Calculated properties

At the LAK on r2SCAN geometries level, a Zn atom (neighbours O at 1.89, 1.90 and 2.04 Å; nearest metal In at 2.83 Å; 1.87 Å from the defect) at an O vacancy (charge +1; the missing O was bonded to 1 In, 1 Ga and 1 Zn; nearest metals Zn at 1.9 Å, In at 2.1 Å, Ga at 2.1 Å, Ga at 3.1 Å and Zn at 3.7 Å) in underdense amorphous InGaZnO4 of density 4.75 g/cm³ (remark: not checked against measurements; a learned potential made the glass; the isotropic part lacks core polarization; this form is never the stable one in HSE06) shows an isotropic ⁶⁷Zn hyperfine coupling constant of 59.7 MHz, a smallest-magnitude principal value of the ⁶⁷Zn hyperfine tensor of 53.4 MHz, an intermediate-magnitude principal component of the zinc-67 hyperfine interaction of 54.2 MHz and a principal ⁶⁷Zn hyperfine coupling constant of largest magnitude of 71.5 MHz.
At the LAK on r2SCAN geometries level, a Zn atom (neighbours O at 1.92, 1.93, 1.98 and 2.16 Å; nearest metal Ga at 2.86 Å; 5.1 Å from the defect) at an O vacancy (charge +1; the missing O was bonded to 1 Ga and 3 Zn; nearest metals Ga at 1.6 Å, Zn at 2.3 Å, Zn at 2.4 Å, Zn at 2.5 Å and Ga at 3.5 Å) in amorphous Ga-Zn-O with Ga:Zn = 1:2 (remark: not checked against measurements; a learned potential made the glass; the isotropic part lacks core polarization; this form is never the stable one in HSE06) shows an isotropic ⁶⁷Zn hyperfine coupling constant of 9.1 MHz, a smallest-magnitude principal value of the ⁶⁷Zn hyperfine tensor of 8.0 MHz, an intermediate-magnitude principal component of the zinc-67 hyperfine interaction of 8.7 MHz and a principal ⁶⁷Zn hyperfine coupling constant of largest magnitude of 10.7 MHz.
According to LAK on r2SCAN geometries, a Zn atom (neighbours O at 1.93, 2.07 and 2.17 Å; H at 1.59 Å; nearest metal Ga at 2.72 Å; 1.59 Å from the defect) at an O vacancy holding one H (charge 0; as H on metal; the missing O was bonded to 1 Ga and 2 Zn; nearest metals Ga at 1.7 Å, Zn at 1.8 Å, Zn at 2.2 Å, Zn at 2.6 Å and Ga at 3.2 Å) in amorphous multicomponent oxide with In, Ga and Zn cations in a mole ratio of 1:3:6 (remark: not checked against measurements; a learned potential made the glass; the isotropic part lacks core polarization; this form is never the stable one in HSE06) has an isotropic ⁶⁷Zn hyperfine coupling constant of -34.4 MHz, a smallest-magnitude principal value of the ⁶⁷Zn hyperfine tensor of -23.2 MHz, an intermediate-magnitude principal component of the zinc-67 hyperfine interaction of -36.3 MHz and a principal ⁶⁷Zn hyperfine coupling constant of largest magnitude of -43.6 MHz.